Simulation summary

orthorhombic La1 Mg2 Pd1 (space group Cmcm), DFT-r2SCAN optimised structure, a_0 < c_0 < b_0 / r2SCAN / ballistic conductance per unit area across the (001) plane: 0.338 ×10¹⁵ S/m² / ballistic conductance per unit area across the (100) plane: 0.449 ×10¹⁵ S/m² / ballistic conductance per unit area across the (010) plane: 0.216 ×10¹⁵ S/m² / ballistic conductance per unit area across the (110) plane: 0.425 ×10¹⁵ S/m² / ballistic conductance per unit area across the (101) plane: 0.432 ×10¹⁵ S/m² / ballistic conductance per unit area across the (011) plane: 0.307 ×10¹⁵ S/m²
hexagonal Hf5 Ni1 Sn3 (space group P63/mcm), after r2SCAN structural relaxation / HSE06 / ballistic conductance per unit area across the (0001) plane: 0.555 ×10¹⁵ S/m² / ballistic conductance per unit area across the (10-10) plane: 0.323 ×10¹⁵ S/m² / ballistic conductance per unit area across the (11-20) plane: 0.324 ×10¹⁵ S/m² / ballistic conductance per unit area across the (10-11) plane: 0.475 ×10¹⁵ S/m²
tetragonal Au2 Si2 Y1 (space group I4/mmm) / HSE06 (remark: not checked against measurements) / ballistic conductance per unit area across the (001) plane: 0.410 ×10¹⁵ S/m² / ballistic conductance per unit area across the (100) plane: 0.406 ×10¹⁵ S/m² / ballistic conductance per unit area across the (110) plane: 0.396 ×10¹⁵ S/m² / ballistic conductance per unit area across the (101) plane: 0.416 ×10¹⁵ S/m² / ballistic conductance per unit area across the (111) plane: 0.404 ×10¹⁵ S/m² / orientation-averaged ballistic conductance per unit area: 0.416 ×10¹⁵ S/m²
cubic Br6 Rb2 Sb1 (space group Fm-3m), after r2SCAN structural relaxation / r2SCAN + SOC (remark: without dispersion, so weakly bound layers or chains may lie too far apart) / ballistic conductance per unit area across the (001) plane: 0.102 ×10¹⁵ S/m² / ballistic conductance per unit area across the (110) plane: 0.117 ×10¹⁵ S/m² / ballistic conductance per unit area across the (111) plane: 0.122 ×10¹⁵ S/m²
orthorhombic B1 Nb1 Ru1 (space group Pmma), r2SCAN-relaxed structure, b < c < a / r2SCAN / ballistic conductance per unit area across the (001) plane: 0.285 ×10¹⁵ S/m² / ballistic conductance per unit area across the (100) plane: 0.363 ×10¹⁵ S/m² / ballistic conductance per unit area across the (010) plane: 0.740 ×10¹⁵ S/m² / ballistic conductance per unit area across the (110) plane: 0.722 ×10¹⁵ S/m² / ballistic conductance per unit area across the (101) plane: 0.324 ×10¹⁵ S/m² / ballistic conductance per unit area across the (011) plane: 0.678 ×10¹⁵ S/m²
orthorhombic Al4 Ba3 Pt4 (space group Cmcm), relaxed using the r2SCAN functional, b the shortest axis and c the longest / LAK / ballistic conductance per unit area across the (111) plane: 0.261 ×10¹⁵ S/m²
α-Ti (space group P63/mmc), after r2SCAN structural relaxation / PBEsol (remark: the lattice has imaginary phonons at 295 K in one or more functionals) / ballistic conductance per unit area across the (0001) plane: 0.712 ×10¹⁵ S/m² / ballistic conductance per unit area across the (10-10) plane: 0.616 ×10¹⁵ S/m² / ballistic conductance per unit area across the (11-20) plane: 0.636 ×10¹⁵ S/m² / ballistic conductance per unit area across the (10-11) plane: 0.643 ×10¹⁵ S/m²
CrB-type CaSi / RPBE (remark: not checked against measurements) / ballistic conductance per unit area across the (111) plane: 0.310 ×10¹⁵ S/m² / orientation-averaged ballistic conductance per unit area: 0.275 ×10¹⁵ S/m²
tetragonal Sn3 Sr5 (space group I4/mcm), after r2SCAN structural relaxation / PBEsol (remark: the structure isn't fully relaxed) / ballistic conductance per unit area across the (001) plane: 0.0345 ×10¹⁵ S/m² / ballistic conductance per unit area across the (100) plane: 0.0543 ×10¹⁵ S/m² / ballistic conductance per unit area across the (110) plane: 0.0552 ×10¹⁵ S/m² / ballistic conductance per unit area across the (101) plane: 0.0529 ×10¹⁵ S/m² / ballistic conductance per unit area across the (111) plane: 0.0541 ×10¹⁵ S/m²
L21 Au2ScAl / HSE06 (remark: not checked against measurements; the lattice has imaginary phonons at 295 K in one or more functionals) / ballistic conductance per unit area across the (001) plane: 0.664 ×10¹⁵ S/m² / ballistic conductance per unit area across the (110) plane: 0.690 ×10¹⁵ S/m² / ballistic conductance per unit area across the (111) plane: 0.736 ×10¹⁵ S/m² / orientation-averaged ballistic conductance per unit area: 0.698 ×10¹⁵ S/m²
Li2Rh3B2 (space group Pbam), r2SCAN structure, axes c < a < b / PBEsol / ballistic conductance per unit area across the (111) plane: 0.366 ×10¹⁵ S/m²
hexagonal Ca1 Si1 Zn1 (space group P63/mmc), after r2SCAN structural relaxation / PBEsol / ballistic conductance per unit area across the (0001) plane: 0.126 ×10¹⁵ S/m² / ballistic conductance per unit area across the (10-10) plane: 0.123 ×10¹⁵ S/m² / ballistic conductance per unit area across the (11-20) plane: 0.124 ×10¹⁵ S/m² / ballistic conductance per unit area across the (10-11) plane: 0.126 ×10¹⁵ S/m²
Pd3S (space group Cmcm), r2SCAN structure, axes b < c < a / r2SCAN / ballistic conductance per unit area across the (001) plane: 0.226 ×10¹⁵ S/m² / ballistic conductance per unit area across the (100) plane: 0.328 ×10¹⁵ S/m² / ballistic conductance per unit area across the (010) plane: 0.191 ×10¹⁵ S/m² / ballistic conductance per unit area across the (110) plane: 0.264 ×10¹⁵ S/m² / ballistic conductance per unit area across the (101) plane: 0.272 ×10¹⁵ S/m² / ballistic conductance per unit area across the (011) plane: 0.201 ×10¹⁵ S/m²
orthorhombic Pd1 Si1 Y1 (space group Pmmn), DFT-r2SCAN optimised structure, a_0 < c_0 < b_0 / PBEsol / ballistic conductance per unit area across the (111) plane: 0.337 ×10¹⁵ S/m²
orthorhombic Cu1 Hf2 Si4 (space group Cmcm), r²SCAN geometry, c < a < b setting / LAK / ballistic conductance per unit area across the (111) plane: 0.355 ×10¹⁵ S/m²
half-Heusler MgNiBi / r2SCAN (remark: not checked against measurements) / ballistic conductance per unit area across the (001) plane: 0.669 ×10¹⁵ S/m² / ballistic conductance per unit area across the (110) plane: 0.656 ×10¹⁵ S/m² / ballistic conductance per unit area across the (111) plane: 0.683 ×10¹⁵ S/m² / orientation-averaged ballistic conductance per unit area: 0.670 ×10¹⁵ S/m²
orthorhombic In2 Mg5 (space group Ibam), r²SCAN geometry, c < a < b setting / HSE06 / ballistic conductance per unit area across the (111) plane: 0.460 ×10¹⁵ S/m²
orthorhombic As2 Hf1 (space group Pnma), relaxed using the r2SCAN functional, b the shortest axis and c the longest / r2SCAN + SOC / ballistic conductance per unit area across the (001) plane: 0.0470 ×10¹⁵ S/m² / ballistic conductance per unit area across the (100) plane: 0.0920 ×10¹⁵ S/m² / ballistic conductance per unit area across the (010) plane: 0.0674 ×10¹⁵ S/m² / ballistic conductance per unit area across the (110) plane: 0.0764 ×10¹⁵ S/m² / ballistic conductance per unit area across the (101) plane: 0.0809 ×10¹⁵ S/m² / ballistic conductance per unit area across the (011) plane: 0.0660 ×10¹⁵ S/m²
orthorhombic Pd1 Sn1 Y1 (space group Pnma), relaxed using the r2SCAN functional, b the shortest axis and c the longest / HSE06 / ballistic conductance per unit area across the (001) plane: 0.317 ×10¹⁵ S/m² / ballistic conductance per unit area across the (100) plane: 0.383 ×10¹⁵ S/m² / ballistic conductance per unit area across the (010) plane: 0.464 ×10¹⁵ S/m² / ballistic conductance per unit area across the (110) plane: 0.437 ×10¹⁵ S/m² / ballistic conductance per unit area across the (101) plane: 0.365 ×10¹⁵ S/m² / ballistic conductance per unit area across the (011) plane: 0.436 ×10¹⁵ S/m²
cubic Cu4 In1 Sc1 (space group F-43m), after r2SCAN structural relaxation / HSE06 / ballistic conductance per unit area across the (001) plane: 0.0484 ×10¹⁵ S/m² / ballistic conductance per unit area across the (110) plane: 0.0508 ×10¹⁵ S/m² / ballistic conductance per unit area across the (111) plane: 0.0512 ×10¹⁵ S/m²
LaPtAl (space group Pnma), r2SCAN structure, axes b < a < c / LAK / ballistic conductance per unit area across the (001) plane: 0.201 ×10¹⁵ S/m² / ballistic conductance per unit area across the (100) plane: 0.246 ×10¹⁵ S/m² / ballistic conductance per unit area across the (010) plane: 0.243 ×10¹⁵ S/m² / ballistic conductance per unit area across the (110) plane: 0.261 ×10¹⁵ S/m² / ballistic conductance per unit area across the (101) plane: 0.232 ×10¹⁵ S/m² / ballistic conductance per unit area across the (011) plane: 0.236 ×10¹⁵ S/m²
orthorhombic Mo2NiB2, relaxed using the r2SCAN functional, a the shortest axis and c the longest / HSE06 / ballistic conductance per unit area across the (001) plane: 0.405 ×10¹⁵ S/m² / ballistic conductance per unit area across the (100) plane: 0.423 ×10¹⁵ S/m² / ballistic conductance per unit area across the (010) plane: 0.408 ×10¹⁵ S/m² / ballistic conductance per unit area across the (110) plane: 0.426 ×10¹⁵ S/m² / ballistic conductance per unit area across the (101) plane: 0.417 ×10¹⁵ S/m² / ballistic conductance per unit area across the (011) plane: 0.407 ×10¹⁵ S/m²
tetragonal Cd1 Pt2 Zn1 (space group P4/mmm), after r2SCAN structural relaxation / PBEsol / ballistic conductance per unit area across the (001) plane: 0.741 ×10¹⁵ S/m² / ballistic conductance per unit area across the (100) plane: 0.637 ×10¹⁵ S/m² / ballistic conductance per unit area across the (110) plane: 0.576 ×10¹⁵ S/m² / ballistic conductance per unit area across the (101) plane: 0.624 ×10¹⁵ S/m² / ballistic conductance per unit area across the (111) plane: 0.597 ×10¹⁵ S/m²
L12 VIr3 / RPBE (remark: not checked against measurements) / ballistic conductance per unit area across the (001) plane: 0.715 ×10¹⁵ S/m² / ballistic conductance per unit area across the (110) plane: 0.689 ×10¹⁵ S/m² / ballistic conductance per unit area across the (111) plane: 0.704 ×10¹⁵ S/m² / orientation-averaged ballistic conductance per unit area: 0.700 ×10¹⁵ S/m²
tetragonal Ba2 Bi1 (space group I4/mmm), after r2SCAN structural relaxation / HSE06 (remark: without dispersion, so weakly bound layers or chains may lie too far apart) / ballistic conductance per unit area across the (001) plane: 0.0277 ×10¹⁵ S/m² / ballistic conductance per unit area across the (100) plane: 0.150 ×10¹⁵ S/m² / ballistic conductance per unit area across the (110) plane: 0.137 ×10¹⁵ S/m² / ballistic conductance per unit area across the (101) plane: 0.144 ×10¹⁵ S/m² / ballistic conductance per unit area across the (111) plane: 0.135 ×10¹⁵ S/m²
rocksalt ZrN (space group Fm-3m), after r2SCAN structural relaxation / PBEsol / ballistic conductance per unit area across the (001) plane: 1.05 ×10¹⁵ S/m² / ballistic conductance per unit area across the (110) plane: 1.14 ×10¹⁵ S/m² / ballistic conductance per unit area across the (111) plane: 1.17 ×10¹⁵ S/m²
tetragonal Lu1 Os2 Si2 (space group I4/mmm), after r2SCAN structural relaxation / r2SCAN + SOC / ballistic conductance per unit area across the (001) plane: 0.655 ×10¹⁵ S/m² / ballistic conductance per unit area across the (100) plane: 0.568 ×10¹⁵ S/m² / ballistic conductance per unit area across the (110) plane: 0.539 ×10¹⁵ S/m² / ballistic conductance per unit area across the (101) plane: 0.585 ×10¹⁵ S/m² / ballistic conductance per unit area across the (111) plane: 0.541 ×10¹⁵ S/m²
L12 Zr3Al, after r2SCAN structural relaxation / LAK / ballistic conductance per unit area across the (001) plane: 0.523 ×10¹⁵ S/m² / ballistic conductance per unit area across the (110) plane: 0.521 ×10¹⁵ S/m² / ballistic conductance per unit area across the (111) plane: 0.505 ×10¹⁵ S/m²
Lu5Si3C (space group P63/mcm), r2SCAN structure / LAK / ballistic conductance per unit area across the (0001) plane: 0.395 ×10¹⁵ S/m² / ballistic conductance per unit area across the (10-10) plane: 0.175 ×10¹⁵ S/m² / ballistic conductance per unit area across the (11-20) plane: 0.174 ×10¹⁵ S/m² / ballistic conductance per unit area across the (10-11) plane: 0.324 ×10¹⁵ S/m²
Lu2ReC2 (space group Pnma), r2SCAN structure, axes b < a < c / LAK / ballistic conductance per unit area across the (001) plane: 0.239 ×10¹⁵ S/m² / ballistic conductance per unit area across the (100) plane: 0.310 ×10¹⁵ S/m² / ballistic conductance per unit area across the (010) plane: 0.319 ×10¹⁵ S/m² / ballistic conductance per unit area across the (110) plane: 0.333 ×10¹⁵ S/m² / ballistic conductance per unit area across the (101) plane: 0.280 ×10¹⁵ S/m² / ballistic conductance per unit area across the (011) plane: 0.328 ×10¹⁵ S/m²
orthorhombic B2 Ru1 Y1 (space group Pnma), relaxed using the r2SCAN functional, b the shortest axis and c the longest / r2SCAN + SOC / ballistic conductance per unit area across the (001) plane: 0.291 ×10¹⁵ S/m² / ballistic conductance per unit area across the (100) plane: 0.306 ×10¹⁵ S/m² / ballistic conductance per unit area across the (010) plane: 0.337 ×10¹⁵ S/m² / ballistic conductance per unit area across the (110) plane: 0.313 ×10¹⁵ S/m² / ballistic conductance per unit area across the (101) plane: 0.308 ×10¹⁵ S/m² / ballistic conductance per unit area across the (011) plane: 0.325 ×10¹⁵ S/m²
InTe (space group Fm-3m), r2SCAN structure / HSE06 (remark: without dispersion, so weakly bound layers or chains may lie too far apart) / ballistic conductance per unit area across the (001) plane: 0.556 ×10¹⁵ S/m² / ballistic conductance per unit area across the (110) plane: 0.625 ×10¹⁵ S/m² / ballistic conductance per unit area across the (111) plane: 0.645 ×10¹⁵ S/m²